Q: What does rev-vdW-DF2 on r²SCAN+rVV10 geometries give for the reaction Si-O + H2O → Si-OH + H-O of one molecule with one Si-O bond in organosilicate glass (SiCOH) with one methyl group to three Si (modelled as Si30C10O55H30) (at one 1.62 Å bond picked for a low transition state, with the attacked Si bonded to 4 O, and the leaving O to 2 Si at an angle of 122° to the bond) (remark: the same calculation in r2SCAN+rVV10 missed its lab check on reaction energies; the glass is a bond-switching model)?
A: The reaction energy relative to the gas-phase molecule and the pristine glass (negative = exothermic) is -0.18 eV.

Q: What does r²SCAN with HSE06 band edges give for Gd at a substitutional site in diamond cubic elemental silicon (remark: not converged with the cell's size; a charge may not be stable; this method missed its lab check on levels)?
A: The zero-phonon transition energy for hole capture by the q = -1 defect is 0.72 eV.

Task: estimate the ωB97M-V//ωB97X-D3(BJ) result for the Cl⁻ + NH2⁺ ion-pair channel of gas-phase NH2Cl under electron impact (remark: not checked against measurements).
Answer: Eth (thermochemical, 0 K) 10.13 eV

Task: estimate the r²SCAN+rVV10 result for a gain peak (mostly the Ge-H stretch of GeH bonded to two Ge) in the infrared difference spectrum (after less before, reacting groups only, field normal to the surface, 20 cm-1 line width) of the step H* + H* → H2(g) (with both atoms from the first of two neighbouring top atoms that aren't dimerised (GeH-H and GeH-H); each site atom also has an outer H) on H-covered Ge(001)-2×1 (2.6 nm² cell) (remark: not checked against measurements; this method's intensities are noisy on Si and Ge, and weak ones by twofold or more; the product may have lower forms).
Answer: IR band strength gained per cell, quoted for a single line with the same peak height 12 km/mol

Task: estimate the r²SCAN+rVV10 result for wurtzite Al0.83Sc0.17N containing 2.08 at.% indium relative to total cations (fully relaxed Al39Sc8InN48 supercell, one special quasi-random structure).
Answer: average Bader charge of Al 2.50 e, average Bader charge of In 1.52 e, average Bader charge of Sc 1.89 e and average Bader charge of N -2.37 e

Q: What does ωB97M-V/SMD//B3LYP-D4 give for the aqueous oxidation of the Si-H bond of Si(OSiH3)3-H (a cluster model of silicon's native oxide) by H2O2 (1 M etchant, +3 explicit H2O, multi-step oxidation) (remark: this method missed its lab check)?
A: The gas-phase electronic component of the free-energy barrier at 25 °C is 48.1 kJ/mol, the continuum solvation contribution to the Gibbs energy of activation at 25 °C is 24.0 kJ/mol, the vibrational zero-point term in the activation Gibbs energy at T = 25 °C is -2.2 kJ/mol, the thermal enthalpy term in the activation free energy at 25 °C is -3.2 kJ/mol and the contribution of the entropy of activation to ΔG‡ at 25 °C (−TΔS‡) is 62.1 kJ/mol.

Task: estimate the ωB97M(2)//PBE0-D3(BJ) result for the gas-phase reaction PBr3 + H2O → PBr2(OH) + HBr (remark: not checked against measurements).
Answer: ΔH_298K for the reaction -16.2 kJ/mol

Task: estimate the LAK on r²SCAN geometries result for an O atom (bonded to 2 In and 1 Ga; 3.72 Å from the defect) at an O vacancy holding one H (charge +1; as H on metal; the missing O was bonded to 1 In, 1 Ga and 1 Zn; nearest metals Ga at 2.0 Å, In at 2.1 Å, Zn at 2.7 Å, In at 3.1 Å and Ga at 3.4 Å) in amorphous phase of InGaZnO4 (270 K/ps quench) (remark: such values missed their lab check; a learned potential made the glass).
Answer: oxygen-17 quadrupolar coupling C_Q 4.89 MHz

Task: estimate the RPBE result for Au grown pseudomorphically on Zn(0001) (remark: the same calculation in r2SCAN+rVV10 missed its lab check on wetting; a layer relaxed to another structure in this method).
Answer: layer 2 addition energy per atom, relative to the equilibrium bulk metal 0.19 eV

Q: What does HSE06 hybrid DFT give for t-phase Hf0.5Zr0.5O2 (P42/nmc) with 6.25% Sr (cation-site basis) and 3.12% compensating O vacancies (O-site basis) (fully relaxed Hf15Zr15Sr2O62 supercell, one special quasi-random structure) (remark: not checked against measurements; the tetragonal cell is distorted, and is tetragonal only on average)?
A: The one third of the trace of the optical dielectric tensor is 4.46.

Task: estimate the HSE06 on r²SCAN geometries result for an extra In atom in hydrogenated amorphous silicon carbonitride (SiCN:H) with 39% H (charge +1, mean over cells) (remark: not checked against measurements; the glass is a bond-switching model).
Answer: diffusion barrier for 10 Å of travel starting at the global-minimum site 0.98 eV

Task: estimate the DD-RSH-CAM result for a Mg interstitial defect in beta-trisilicon tetranitride.
Answer: nearest-neighbour Mg–N distance, charge state +2 2.38 angstrom and nearest-neighbour Mg–N distance, charge state 0 2.06 angstrom

Task: estimate the rev-vdW-DF2 result for the loss of one H atom from adsorbed CCHCHCHCHO to the Ni(111) surface, leaving CCHCHCHCO* and H* (remark: this method missed its lab check).
Answer: activation energy from the adsorbed reactant 0.63 eV

Q: What does r2SCAN meta-GGA give for the Σ67(972)[-111] symmetric tilt grain boundary of fcc Ir (remark: not checked against measurements)?
A: The W_sep is 4.37 J m⁻².

Task: estimate the r²SCAN (VASP) result for interstitial Na at the antiphase boundary on (110) in GaSb (F-43m) (charge +1, relative to its lowest site in the bulk) (remark: not checked against measurements).
Answer: site energy ΔE for 4-fold Sb coordination, 7.6 Å from the central plane of the planar defect 0.305 eV

Q: What does ωB97M-V/SMD//B3LYP-D4 with 12 explicit outer waters plus a DLPNO-CCSD(T) correction found without them give for the aqueous half-reaction [Sn(OH)4(H2O)2] + 2 H⁺ + 2 e⁻ ⇌ [Sn(OH)2(H2O)] + 3 H2O (remark: the method's mean absolute error on like measurements is 0.09 V)?
A: The standard reduction potential vs. SHE is 0.04 V.

Task: estimate the a mean-field microkinetic model on optB88-vdW//rev-vdW-DF2 (worse than guessing on published processes) result for thermal ALD of Ru on Ru(0001) using RuF5 and CH3OH (doses: 10 Pa for 2 s then 100 Pa for 10 s, with 5 s purges) (remark: this model missed its lab check; near this end, the outcome rests on a by-product's vapour pressure, which is very unsure; near this end, a gap in growth may be false, as a full layer can jam in the model).
Answer: T_max of the ALD window (temperature scan from 50 to 400 °C) 200 °C

Q: What does rev-vdW-DF2 give for the reaction Al(N(CH3)2)2(Cp)* → Al(N(CH3)2)(Cp)* + N(CH3)2* on Al/Ir-terminated IrAl(110) (remark: this method missed its lab check)?
A: The activation energy from the adsorbed reactant is 1.11 eV and the apparent activation barrier, referenced to the gas-phase reactant is -2.52 eV.

Task: estimate the scalar-relativistic MP2 result for the isolated neutral Sb–Au diatomic system (classical trajectories on the repulsive branch of the lowest potential curve found, at the stated c.m. energy) (remark: not checked against measurements).
Answer: diffusion cross section at 100 eV 5.76 Å² and diffusion cross section at 300 eV 3.86 Å²

Task: estimate the RPBE result for diffusion of the interstitial H along the Σ3 (112)[1-10] symmetric tilt grain boundary in CsCl-type RhAl (remark: not checked against measurements).
Answer: migration barrier along [1-10] 0.80 eV, migration barrier along [11-1] 0.86 eV, excess migration barrier over bulk for the easiest direction 0.46 eV and migration barrier in the easiest direction minus the bulk's, plus the segregation energy -0.46 eV

Task: estimate the r2SCAN meta-GGA result for an O atom (bonded to 1 In and 3 Zn; 3.75 Å from the defect) at an O vacancy holding one H (charge +1; as H on metal; the missing O was bonded to 1 In and 2 Zn; nearest metals Zn at 1.8 Å, Zn at 1.9 Å, In at 2.8 Å, Zn at 2.8 Å and Zn at 3.3 Å) in amorphous In-Ga-Zn-O (In:Ga:Zn = 1:1:2) (remark: such values missed their lab check; a learned potential made the glass).
Answer: oxygen-17 quadrupolar coupling C_Q -2.64 MHz and quadrupolar asymmetry parameter ηQ 0.71

Task: estimate the RPBE//rev-vdW-DF2 result for adsorbed cyclo-CH2CH2CH2CH2CH2CH2CHCH on the (111) surface of rhodium (remark: the same calculation in rev-vdW-DF2 missed its lab check).
Answer: Ead (negative = bound) -0.27 eV and formation energy ΔEf with respect to gaseous CH4 and H2 7.80 eV

Task: estimate the transition-state theory on PBEsol with r²SCAN+rVV10's prefactor result for an isolated Cu adatom on Mo(110) with 25% Ir in the top layer (remark: not checked against measurements; the added element's arrangement is assumed).
Answer: jump rate per path along the easiest diffusion direction at 25 °C 67000 s⁻¹, jump rate per path along the easiest diffusion direction at 100 °C 2.2e+06 s⁻¹, jump rate per path along the easiest diffusion direction at 250 °C 1.2e+08 s⁻¹ and jump rate per path along the easiest diffusion direction at 400 °C 1e+09 s⁻¹

Task: estimate the DFT-LDA result for orthorhombic Pca2₁ ZrO2 (σij = 0 for all components).
Answer: a-axis lattice parameter 5.213 angstrom, b-axis length 5.016 angstrom and c lattice parameter 5.031 angstrom